Simulation summary

* CaCl2-type GeO2 (Pnnm), F substituting for O, under -1% of biaxial strain in the (100) plane, 1 in 16: LDA calculated largest Eg near the Fermi energy 1.171 eV, calculated highest occupied to lowest unoccupied eigenvalue gap 0.000 eV; vs measured: undoped GeO2 (rutile, P42/mnm): band gap 4.6 eV